As measured, NbN (phase not stated) has a formation enthalpy of -236.4 kJ/mol (298.15 K). When rock-salt NbN is calculated with rev-vdW-DF2, the formation energy from the elements is -1.16 eV/atom.